Simulation summary

Formula & Symmetry & Case & Functional & Remark & Static ε$_{r}$ & experiment \\
\hline
ordered KBr$_{0.25}$Cl$_{0.75}$ & Imm2 & - & r²SCAN & - & 3.7 & - \\
ordered MgS$_{0.8}$Se$_{0.2}$ & R3m & - & r²SCAN & - & 6.4 & - \\
Rb2PdHg2Cl8 & C2/m & +1.5% shear strain between [010] and [001] & PBEsol & - & 9.2 & - \\
Na$_{3}$SbSe$_{4}$ & I$\bar{4}$2m & - & PBEsol & - & 6.9 & - \\
Sr$_{2}$LaTaO$_{6}$ & C2/m & - & r²SCAN & - & 47.1 & Sr(La0.5Ta0.5)O3 (alloy, P21/c): static permittivity = 27.1 (ceramic, at 8.4 GHz) \\
RbIO$_{3}$ & R3c & - & PBEsol & doubtful: it relaxed to a cell whose proportions differ from the given one's by over 8% & 8.6 & - \\
CaSnAs$_{2}$ & I$\bar{4}$2d & - & PBEsol & doubtful & 20.6 & - \\
Sr2BiSbO6 & R-3 & - & PBEsol & - & 30.0 & - \\
YGaAl2N4 & Pmm2 & - & r²SCAN & - & 10.5 & - \\
Na$_{2}$LiI$_{3}$Br$_{6}$ & C2/m & - & PBEsol & doubtful & 9.7 & - \\
BaSrSe2O6 & R-3 & +1% uniaxial strain along [1-100] & r²SCAN & - & 10.5 & - \\
CsAgMgTe$_{2}$ & I$\bar{4}$m2 & uniaxially strained by -1.5% along [100] & PBEsol & - & 10.6 & - \\